Simulation summary

formula & space group & case & method & remark & result \\
\hline
α-aluminum(III) oxide & R-3c, rhombohedral & O interstitial, in its lowest form at each charge & r2SCAN meta-GGA & the supercell may bias an open shell's anisotropy; not checked against measurements & lowest principal value of the elastic dipole (positive if it expands the crystal) (charge +1, Fermi level at the valence band top) 8.9 eV; middle principal value of the elastic dipole (positive if it expands the crystal) (charge +1, Fermi level at the valence band top) 12.0 eV; highest principal value of the elastic dipole (positive if it expands the crystal) (charge +1, Fermi level at the valence band top) 26.9 eV \\
4H-carborundum & - & Si-site B next to Si-site B, in its lowest form at each charge & DD-r2SCAN & not checked against measurements & lowest principal value of the elastic dipole (positive if it expands the crystal) (charge -1, Fermi level at the valence band top) -18.6 eV; middle principal value of the elastic dipole (positive if it expands the crystal) (charge -1, Fermi level at the valence band top) -15.7 eV; highest principal value of the elastic dipole (positive if it expands the crystal) (charge -1, Fermi level at the valence band top) -9.2 eV \\
wurtzite aluminium nitride & P63mc, hexagonal & N-site O next to N-site O, in its lowest form at each charge & HSE06 hybrid DFT & the pair may not be bound; not checked against measurements & lowest principal value of the elastic dipole (positive if it expands the crystal) (charge +2, Fermi level at the valence band top) -7.9 eV; middle principal value of the elastic dipole (positive if it expands the crystal) (charge +2, Fermi level at the valence band top) -7.3 eV; highest principal value of the elastic dipole (positive if it expands the crystal) (charge +2, Fermi level at the valence band top) 9.0 eV \\
baddeleyite-type hafnium(IV) oxide & - & Hf-site Li, in its lowest form at each charge & HSE06 hybrid DFT & not checked against measurements & lowest principal value of the elastic dipole (positive if it expands the crystal) (charge -1, Fermi level at the valence band top) -6.4 eV; middle principal value of the elastic dipole (positive if it expands the crystal) (charge -1, Fermi level at the valence band top) -1.4 eV; highest principal value of the elastic dipole (positive if it expands the crystal) (charge -1, Fermi level at the valence band top) 9.5 eV \\
β-trisilicon tetranitride & - & Si vacancy, in its lowest form at each charge & DD-r2SCAN & the supercell may bias an open shell's anisotropy; not checked against measurements & lowest principal value of the elastic dipole (positive if it expands the crystal) (charge 0) -10.4 eV; middle principal value of the elastic dipole (positive if it expands the crystal) (charge 0) 0.8 eV; highest principal value of the elastic dipole (positive if it expands the crystal) (charge 0) 2.5 eV \\
β-gallium sesquioxide & C2/m, monoclinic & Ga-site Bi, in its lowest form at each charge & r2SCAN meta-GGA & not checked against measurements & lowest principal value of the elastic dipole (positive if it expands the crystal) (charge 0) 17.5 eV; middle principal value of the elastic dipole (positive if it expands the crystal) (charge 0) 18.1 eV; highest principal value of the elastic dipole (positive if it expands the crystal) (charge 0) 22.6 eV \\
indium gallium zinc oxide & P2/m, monoclinic & Ga-site Ag, with its cations ordered, in its lowest form at each charge & HSEsol & not checked against measurements & lowest principal value of the elastic dipole (positive if it expands the crystal) (charge 0) 3.6 eV; middle principal value of the elastic dipole (positive if it expands the crystal) (charge 0) 9.8 eV; highest principal value of the elastic dipole (positive if it expands the crystal) (charge 0) 11.1 eV \\
ordered Hf0.5Zr0.5O2 & Pc, monoclinic & Hf-site Si, an ordered alloy, in its lowest form at each charge & r2SCAN meta-GGA & not checked against measurements & lowest principal value of the elastic dipole (positive if it expands the crystal) (charge 0) 4.6 eV; middle principal value of the elastic dipole (positive if it expands the crystal) (charge 0) 10.7 eV; highest principal value of the elastic dipole (positive if it expands the crystal) (charge 0) 12.1 eV \\